Computed values

Within HISS, oxygen vacancy in 3:1:2 amorphous In-Ga-Zn oxide (In:Ga:Zn cation ratio) (168-atom supercell, sample 1) (remark: a learned potential made the glass; not checked against measurements; corrected for the glass's own relaxation) is found to have a minimax barrier for long-range diffusion starting at the lowest-energy site, charge state +2 of 1.45 eV. Within r²SCAN-D4/SMD//B3LYP-D4, the aqueous cleavage of the Si-O bond of Si(OH)3-OAs(OH)2 (a cluster model of arsenic-doped oxide) by F⁻ (with 3 extra explicit water molecules and 1 M etchant, via an associative route) (remark: this method missed its lab check) is found to have a ΔG of the reactant complex vs. separated reactants (25 °C) of -0.7 kJ mol⁻¹, a ΔG_TS1 relative to the sum of the isolated reactants (Si–F bond making, T = 25 °C) of 33.3 kJ mol⁻¹, a ΔG(INT) vs. separated reactants (adduct, 25 °C) of 19.5 kJ mol⁻¹, a ΔG‡(TS2) with respect to the separated reactants for Si–O bond scission at 25 °C of 30.7 kJ mol⁻¹ and a ΔG(separated reactants → product complex) at 25 °C of 7.3 kJ mol⁻¹. Within ωB97M-V/SMD//B3LYP-D4, the first transition state of the Si-N bond-breaking wet-etch reaction of SiH(OH)₂-NHSiH₃ (SiN_x cluster model) with aqueous OH⁻ (3 further explicit waters, etchant at 1 mol/L, associative path; at this point: Si-O forms and 2 H transfers) is found to have a Wiberg index of the scissile Si–N bond to the leaving group of 0.74, an IAO-derived charge of the silicon center of 1.59 e, an IAO charge q(N) of the leaving atom of -1.18 e and a Wiberg bond index (WBI) for the incipient Si–O bond of 0.26. An O atom (bonded to 2 Ga and 1 Zn; 3.84 Å from the defect) at an O vacancy holding two H (charge 0; as two H on metals; the missing O was bonded to 2 Ga and 1 Zn; nearest metals Ga at 1.8 Å, Zn at 1.9 Å, Ga at 2.2 Å, Zn at 3.2 Å and Ga at 3.2 Å) in a-GaZnO (Ga:Zn = 1:1) was studied in r2SCAN meta-GGA (remark: not checked against measurements; a learned potential made the glass; with the core hole its sign may differ), where its O 1s binding energy shift without final-state effects, relative to the O average in the defect-free film equals -0.07 eV and its initial-state contribution to the O 1s binding energy shift, referenced to the same atom with no defect present equals -0.07 eV. Within r²SCAN with spin–orbit coupling, SrCd2 (Imma) (r2SCAN structure, axes a < b < c) is found to have a (ρ₀λ)_a, constant mean free path of 19.9 ×10⁻¹⁶ Ω m², a b-axis ρ₀λ figure of merit in the constant-mean-free-path approximation of 23.0 ×10⁻¹⁶ Ω m², a product of bulk resistivity and electron mean free path for current along c, with constant mean free path of 21.1 ×10⁻¹⁶ Ω m² and a resistivity-mean free path product ρλ in the constant-λ approximation (from the orientationally averaged conductivity) of 21.3 ×10⁻¹⁶ Ω m². Within HSE06 on r²SCAN geometries, Tl interstitial in a-Si₃N₄ (EF at midgap) (remark: not checked against measurements; a learned potential made the glass; the guest binds to a flaw of the glass in some cells) is found to have a most stable charge state of 1 e. Within r²SCAN-D4//ωB97X-D3(BJ), the gas-phase dissociative ionization e⁻ + GeCl2(OiPr) → GeCl2 + OiPr⁺ (rearranged) + 2 e⁻ (remark: not checked against measurements) is found to have a thermodynamic threshold energy at 0 K of 7.49 eV. the gas-phase reaction Zr(OMe)4 + HF → ZrF(OMe)3 + MeOH was studied in transition-state theory on ωB97M(2)//PBE0-D3(BJ) (remark: not checked against measurements; the reactants first form a complex; the barrier from the reactants' complex may be much higher), where its log10 of the pseudo-first-order rate coefficient (s⁻¹) at 300 °C under 100 Pa of the co-reactant equals 6.8 and its log10 of the pseudo-first-order rate coefficient (s⁻¹) at 400 °C under 100 Pa of the co-reactant equals 6.3.